First-principles data

## Sr10Sb2Te7 in I-4m2
G0W0 with spin-orbit coupling results
calculated electronic band gap: 1.46 eV